When InScN2 (#123) is calculated with DFT (PBE), the bulk modulus is 178 GPa.